Nb$_{2}$TiSe$_{6}$ [C2/m] | r2SCAN+D3(BJ) | mean distance from the Ti site to its 6 nearest neighbours: 2.550 Å